DFT-r2SCAN gives tetragonal ZrTiPd2Si2 (space group P-4m2) a theoretical smallest direct gap of 0.854 eV.
DFT-HSE06 gives LaYSbAs (space group R3m) a bulk modulus of 66 GPa.
DFT-PBEsol gives tetragonal SrRuSn3 (space group I4mm) an energy of formation of -0.37 eV per atom.
r2SCAN+rVV10 gives rhombohedral Sc2SeTe2 (space group R3m) (-1.2% biaxial strain in the (0001) plane) a hole mass (harmonic mean over directions) of 0.292 m_e, an energy relative to the unstrained cell of 2.760 meV/atom and a mean in-plane stress, positive in tension of -1.270 GPa.